First-principles data

hexagonal GaN, S(N)–H(i) center, μ_tot(q = +2) = 0 μB, μ_tot(q = +1) = 1 μB by HSE06 (remark: one charge is never the lowest (negative U); the pair isn't bound at some charges; such barriers missed their lab check, and real ones can be far lower) => classical h⁺ capture barrier (CCD curve crossing, q_initial = +1) 1.72 eV
rutile TiO2 (P42/mnm), Cu on Ti's site, net spin 5 μB at charge +2 and 4 μB at charge +1, in a metastable form at charge +1 by HISS (remark: the same atoms are lower as another defect; depends on the cell's size; the host also self-traps holes; from an extrapolated curve; such barriers missed their lab check, and real ones can be far lower) => classical h⁺ capture barrier (CCD curve crossing, q_initial = +1) 0.05 eV, Marcus barrier height for hole trapping at the defect with charge +1 0.04 eV